DFT results

Compound & System & Method & Remark & Spin moment change Δm$_{s}$ of the FM slab on coating [μB per molecule] \\
\hline
clean nickel (111) surface & ordered monolayer of the alcohol C8H18O (R-OH → RO* + ½ H2, R = octyl), 3.85 molecules per nm², 1 per cell & r2SCAN+rVV10 on rev-vdW-DF2 geometries & not checked against measurements; uncertain by about 0.2 μB & -0.2 \\